Crystal & Space group & Case & Method & Remark & Result \\
\hline
SiC & F$\bar{4}$3m & phosphorus replacing silicon at the carbon core of the Lomer edge dislocation, Burgers vector 1/2⟨110⟩, line along ⟨110⟩, glide plane (001), core structure: 5/7 ring, one defect per 12.3 Å of line & DFT (r2SCAN) & this method missed its lab check in Si; the crystal between the cell's cores is strongly sheared & E$_b$ to the dislocation (q = +1, E$_b$ > 0 attractive) 0.65 eV \\
InP & F$\bar{4}$3m & N_P at the P core of the 90° Shockley partial dislocation, Burgers vector 1/6⟨112⟩, line along ⟨110⟩, glide plane (111), core structure: glide set, with the double-period reconstruction, one defect per 16.7 Å of line & HSE06 on r2SCAN geometries & the same calculation in r2SCAN missed its lab check in Si & defect–dislocation binding energy at E$_F$ = E$_V$ + 0.55 eV, positive for attraction 0.72 eV; defect–dislocation binding energy at E$_F$ = E$_V$ + 1.35 eV, positive for attraction 0.90 eV \\
BAs & F$\bar{4}$3m & B-site Cd at the 30° As-core Shockley partial, Burgers vector 1/6⟨112⟩, line along ⟨110⟩, glide plane (111), core structure: glide set, with its core atoms paired along the line, one defect per 13.5 Å of line & DFT (r2SCAN) & this method missed its lab check in Si; the clean dislocation would itself be charged; includes the potential of a charged line, which depends on the cell & E$_b$ to the dislocation (q = -1, E$_b$ > 0 attractive) 1.62 eV \\
Ag & Fm$\bar{3}$m & indium replacing silver at the pure edge (1/2)⟨110⟩ dislocation, 1/2⟨110⟩(111) slip system, dislocation line along ⟨112⟩, one defect every 9.9 Å along the dislocation & RPBE on PBEsol geometries & the same calculation in r2SCAN missed its lab check & binding energy to the dislocation (positive = attractive) 0.11 eV \\
GaAs & F$\bar{4}$3m & Ga-site P at the 30° As-core Shockley partial, Burgers vector 1/6⟨112⟩, line along ⟨110⟩, glide plane (111), core structure: glide set, with its core atoms paired along the line, one defect per 16.0 Å of line & DFT (r2SCAN) & this method missed its lab check in Si & defect–dislocation binding energy at E$_F$ = E$_V$ + 0.1 eV, positive for attraction 0.12 eV; defect–dislocation binding energy at E$_F$ = E$_V$ + 0.65 eV, positive for attraction 1.13 eV \\
Si & Fd$\bar{3}$m & interstitial Mn at the perfect 60° dislocation, Burgers vector 1/2⟨110⟩, line along ⟨110⟩, glide plane (111), core structure: glide set, with a 5/7 ring and its core atoms paired along the line, one defect per 15.4 Å of line & HSE06 on r2SCAN geometries & the same calculation in r2SCAN missed its lab check & defect–dislocation binding energy at E$_F$ = E$_V$ + 0.23 eV, positive for attraction 0.59 eV; defect–dislocation binding energy at E$_F$ = E$_V$ + 0.73 eV, positive for attraction 0.76 eV \\
Pt & Fm$\bar{3}$m & Mo_Pt at the 60° 1/2⟨110⟩ dislocation, 1/2⟨110⟩(111) slip system, dislocation line along ⟨110⟩, one defect every 8.3 Å along the dislocation & DFT (PBEsol) & the same calculation in r2SCAN missed its lab check in other metals; only the best place tried, as it's hardly bound or is repelled & binding energy to the dislocation (positive = attractive) -0.02 eV \\
C & Fd-3m & O on C's site at the 30° Shockley partial, Burgers vector 1/6⟨112⟩, line along ⟨110⟩, glide plane (111), core structure: glide set, with its core atoms paired along the line, one defect per 10.1 Å of line & DFT (r2SCAN) & this method missed its lab check in Si & defect–dislocation binding energy at E$_F$ = E$_V$ + 0.07 eV, positive for attraction 3.05 eV; defect–dislocation binding energy at E$_F$ = E$_V$ + 4.16 eV, positive for attraction 3.91 eV \\
GaP & F$\bar{4}$3m & silicon replacing phosphorus at the gallium core of the Lomer edge dislocation, Burgers vector 1/2⟨110⟩, line along ⟨110⟩, glide plane (001), core structure: 5/7 ring, one defect per 15.4 Å of line & DFT (r2SCAN) & this method missed its lab check in Si; the crystal between the cell's cores is strongly sheared & E$_b$ to the dislocation (q = 0, E$_b$ > 0 attractive) 0.85 eV \\
Ge & Fd$\bar{3}$m & Se substituting for Ge at the 30° Shockley partial, Burgers vector 1/6⟨112⟩, line along ⟨110⟩, glide plane (111), core structure: glide set, with its core atoms paired along the line, one defect per 16.1 Å of line & DFT (r2SCAN) & this method missed its lab check in Si & defect–dislocation binding energy at E$_F$ = E$_V$ + 0.09 eV, positive for attraction 0.82 eV; defect–dislocation binding energy at E$_F$ = E$_V$ + 0.23 eV, positive for attraction 0.97 eV \\
Ta & Im$\bar{3}$m & Cu solute substituting for Ta at the 71° mixed dislocation with Burgers vector 1/2⟨111⟩, 1/2⟨111⟩(110) slip system, dislocation line along ⟨111⟩, one defect every 8.5 Å along the dislocation & RPBE on PBEsol geometries & the same calculation in r2SCAN missed its lab check & binding energy to the dislocation (positive = attractive) 0.79 eV \\
AlSb & F$\bar{4}$3m & Ge_Al at the Al core of the 90° Shockley partial dislocation, Burgers vector 1/6⟨112⟩, line along ⟨110⟩, glide plane (111), core structure: glide set, with the double-period reconstruction, one defect per 17.5 Å of line & HSE06 on r2SCAN geometries & the same calculation in r2SCAN missed its lab check in Si; includes the potential of a charged line, which depends on the cell & defect–dislocation binding energy at E$_F$ = E$_V$ + 0.37 eV, positive for attraction 0.99 eV; defect–dislocation binding energy at E$_F$ = E$_V$ + 1.15 eV, positive for attraction 0.99 eV \\
CdTe & F$\bar{4}$3m & Na_Cd at the Cd core of the 30° Shockley partial dislocation, Burgers vector 1/6⟨112⟩, line along ⟨110⟩, glide plane (111), core structure: glide set, unreconstructed, one defect per 18.5 Å of line & HSE06 on r2SCAN geometries & the same calculation in r2SCAN missed its lab check in Si; includes the potential of a charged line, which depends on the cell & defect–dislocation binding energy at E$_F$ = E$_V$ + 0.38 eV, positive for attraction 0.65 eV; defect–dislocation binding energy at E$_F$ = E$_V$ + 1.46 eV, positive for attraction 0.65 eV \\
ZnS & F-43m & Mg on Zn's site at the S core of the 30° Shockley partial, Burgers vector 1/6⟨112⟩, line along ⟨110⟩, glide plane (111), core structure: glide set, unreconstructed, one defect per 15.2 Å of line & HSE06 on r2SCAN geometries & the same calculation in r2SCAN missed its lab check in Si & defect–dislocation binding energy at E$_F$ = E$_V$ + 1.42 eV, positive for attraction 0.28 eV; defect–dislocation binding energy at E$_F$ = E$_V$ + 3.14 eV, positive for attraction 0.22 eV \\
GaN & P6$_3$mc & Cu_i at a perfect screw dislocation on the basal plane, Burgers vector 1/3⟨11-20⟩, line along ⟨11-20⟩, core structure: shuffle set, in the middle of a six-membered ring, one defect per 12.7 Å of line & HSE06 on r2SCAN geometries & the same calculation in r2SCAN missed its lab check in Si; the core shifts or is rebuilt, so it depends on the defects' spacing & E$_b$ to the dislocation (q = +1, E$_b$ > 0 attractive) 1.84 eV \\
Nb & Im$\bar{3}$m & argon replacing niobium at the pure edge (1/2)⟨111⟩ dislocation, 1/2⟨111⟩(110) slip system, dislocation line along ⟨112⟩, one defect every 8.0 Å along the dislocation & DFT (PBEsol) & the same calculation in r2SCAN missed its lab check in other metals & binding energy to the dislocation (positive = attractive) 1.02 eV \\
Au & Fm-3m & Sb on Au's site at the 1/2⟨110⟩ 60° dislocation, Burgers vector 1/2⟨110⟩, line along ⟨110⟩, glide plane (111), one defect per 8.7 Å of line & r2SCAN on PBEsol geometries & this method missed its lab check in other metals & binding energy to the dislocation (positive = attractive) 0.29 eV \\
Mo & Im$\bar{3}$m & Ir solute substituting for Mo at the 71° mixed dislocation with Burgers vector 1/2⟨111⟩, 1/2⟨111⟩(110) slip system, dislocation line along ⟨111⟩, one defect every 8.1 Å along the dislocation & r2SCAN on PBEsol geometries & this method missed its lab check in other metals & binding energy to the dislocation (positive = attractive) 0.88 eV \\
AlN & P63mc & V on Al's site at the threading screw (c-type) dislocation, Burgers vector [0001], line along [0001], lowest core structure found, one defect per 10.0 Å of line & HSE06 on r2SCAN geometries & the same calculation in r2SCAN missed its lab check in Si & defect–dislocation binding energy at E$_F$ = E$_V$ + 1.8 eV, positive for attraction 1.57 eV; defect–dislocation binding energy at E$_F$ = E$_V$ + 3.94 eV, positive for attraction 2.38 eV \\
ZnO & P6$_3$mc & interstitial Na at the threading mixed (a+c) dislocation, Burgers vector b = 1/3⟨11-23⟩, ξ ∥ [0001], glide plane (1$\bar{1}$00), most stable core structure found, defect spacing of 10.4 Å along the dislocation line & HSE06 on r2SCAN geometries & the same calculation in r2SCAN missed its lab check in Si; may not be converged with the cell's size & E$_b$ to the dislocation (q = +1, E$_b$ > 0 attractive) 1.44 eV \\